Relaxed structures from a DFT study of these cases:
- cleavage on the (110) plane of TiSi (Pnma); FeB-type structure, axes b < c < a
- the (110) surface of TiSi (Pnma); FeB-type structure, axes b < c < a, cut between atomic planes 0.47 Å apart, with Ti outermost on both sides

They can include metastable forms, forms that only their symmetry keeps from distorting, and reference structures, such as a clean host or a free molecule. Many lattices were held, and may come from another functional. Learned potentials proposed many of the starting structures, and made any amorphous part.

A slab (20 Si and 20 Ti atoms), relaxed in r2SCAN with the first 10 atoms held:
40
Lattice="4.9889 0 0 0 7.4527 0 0 0 28.1" pbc="T T F"
Si 3.216 5.118 12.315
Si 0.722 0.892 12.593
Ti 3.135 0.142 13.012
Ti 1.854 3.027 13.482
Si 4.267 2.277 13.9
Si 1.773 5.504 14.179
Ti 4.348 4.753 14.598
Ti 0.641 0.186 15.067
Si 3.216 6.888 15.486
Si 0.722 2.662 15.765
Si 0.665 4.821 6.199
Ti 3.116 4.204 6.815
Ti 1.896 6.938 7.309
Si 4.338 6.343 7.384
Si 1.831 2.001 7.685
Ti 4.362 1.245 8.327
Ti 0.62 4.113 8.709
Si 3.199 3.344 9.149
Si 0.672 6.577 9.451
Ti 3.117 5.833 9.817
Ti 1.848 1.268 10.286
Si 4.254 0.508 10.753
Si 1.764 3.745 11.005
Ti 4.346 2.986 11.423
Ti 0.636 5.872 11.916
Ti 3.131 1.909 16.164
Ti 1.852 4.794 16.656
Si 4.258 4.036 17.074
Si 1.759 7.272 17.327
Ti 4.343 6.513 17.794
Ti 0.622 1.948 18.263
Si 3.167 1.203 18.628
Si 0.704 4.436 18.93
Ti 3.114 3.667 19.37
Ti 1.867 6.536 19.753
Si 4.326 5.78 20.395
Si 1.844 1.437 20.695
Ti 4.39 0.842 20.771
Ti 0.622 3.576 21.264
Si 3.159 2.959 21.881

A slab (20 Si and 20 Ti atoms), relaxed in r2SCAN with the first 10 atoms held:
40
Lattice="4.9889 0 0 0 7.4527 0 0 0 27.9" pbc="T T F"
Ti 0.641 5.868 12.175
Si 3.216 5.118 12.593
Si 0.722 0.892 12.872
Ti 3.135 0.142 13.291
Ti 1.854 3.027 13.76
Si 4.267 2.277 14.179
Si 1.773 5.504 14.458
Ti 4.348 4.753 14.877
Ti 0.641 0.186 15.346
Si 3.216 6.888 15.765
Si 3.082 1.499 6.261
Si 0.695 4.731 6.494
Ti 3.197 4.019 6.999
Ti 1.886 6.993 7.458
Si 4.339 6.257 7.645
Si 1.641 2.051 7.98
Ti 4.266 1.214 8.598
Ti 0.595 4.116 9.051
Si 3.166 3.335 9.43
Si 0.689 6.584 9.686
Ti 3.13 5.821 10.086
Ti 1.859 1.254 10.573
Si 4.268 0.498 11.018
Si 1.766 3.737 11.295
Ti 4.345 2.983 11.707
Si 0.715 2.656 16.052
Ti 3.132 1.91 16.455
Ti 1.846 4.798 16.936
Si 4.254 4.046 17.351
Si 1.76 7.277 17.608
Ti 4.337 6.529 18.079
Ti 0.615 1.945 18.556
Si 3.154 1.204 18.915
Si 0.715 4.468 19.192
Ti 3.13 3.659 19.654
Ti 1.84 6.587 20.065
Si 4.268 5.784 20.69
Ti 4.449 0.835 21.004
Si 1.903 1.557 21.002
Ti 0.384 3.5 21.388

A slab (20 Si and 20 Ti atoms), relaxed in r2SCAN with the first 10 atoms held:
40
Lattice="4.9889 0 0 0 7.4527 0 0 0 27.9" pbc="T T F"
Ti 0.641 5.868 12.175
Si 3.216 5.118 12.593
Si 0.722 0.892 12.872
Ti 3.135 0.142 13.291
Ti 1.854 3.027 13.76
Si 4.267 2.277 14.179
Si 1.773 5.504 14.458
Ti 4.348 4.753 14.877
Ti 0.641 0.186 15.346
Si 3.216 6.888 15.765
Si 0.772 4.973 6.339
Si 0.452 2.71 6.494
Ti 3.162 4.05 7.04
Ti 1.901 6.897 7.565
Si 4.328 6.264 7.695
Si 1.965 1.925 8.068
Ti 4.431 1.263 8.527
Ti 0.66 4.107 8.964
Si 3.235 3.36 9.452
Si 0.689 6.571 9.719
Ti 3.123 5.842 10.099
Ti 1.857 1.26 10.596
Si 4.267 0.515 11.006
Si 1.774 3.74 11.285
Ti 4.362 2.985 11.704
Si 0.712 2.654 16.053
Ti 3.129 1.908 16.455
Ti 1.841 4.796 16.936
Si 4.25 4.045 17.347
Si 1.756 7.273 17.608
Ti 4.333 6.527 18.078
Ti 0.606 1.94 18.556
Si 3.146 1.199 18.915
Si 0.704 4.463 19.194
Ti 3.116 3.656 19.638
Ti 1.829 6.583 20.063
Si 4.254 5.771 20.689
Ti 4.444 0.816 21.003
Si 1.898 1.556 21.007
Ti 0.33 3.469 21.378

A slab (20 Si and 20 Ti atoms), relaxed in r2SCAN with the first 10 atoms held:
40
Lattice="4.9889 0 0 0 7.4527 0 0 0 27.9" pbc="T T F"
Ti 3.136 0.142 12.124
Ti 1.855 3.027 12.593
Si 4.268 2.277 13.012
Si 1.774 5.504 13.291
Ti 4.349 4.753 13.71
Ti 0.642 0.186 14.179
Si 3.217 6.888 14.598
Si 0.723 2.662 14.877
Ti 3.136 1.912 15.295
Ti 1.855 4.797 15.765
Ti 1.956 7.041 6.528
Si 4.45 6.202 6.589
Si 1.758 2.031 6.823
Ti 4.363 1.225 7.462
Ti 0.626 4.156 7.892
Si 3.177 3.431 8.082
Si 0.676 6.597 8.587
Ti 3.111 5.862 8.931
Ti 1.856 1.282 9.412
Si 4.261 0.534 9.88
Si 1.805 3.741 10.106
Ti 4.36 3.006 10.522
Ti 0.64 5.867 11.021
Si 3.214 5.123 11.421
Si 0.73 0.902 11.71
Si 4.261 4.037 16.178
Si 1.777 7.269 16.467
Ti 4.351 6.524 16.868
Ti 0.631 1.933 17.367
Si 3.186 1.198 17.783
Si 0.731 4.405 18.009
Ti 3.135 3.657 18.476
Ti 1.88 6.53 18.958
Si 4.315 5.794 19.302
Si 1.814 1.508 19.806
Ti 4.365 0.783 19.997
Ti 0.628 3.714 20.426
Si 3.233 2.908 21.066
Si 0.541 6.19 21.299
Ti 3.035 5.351 21.361
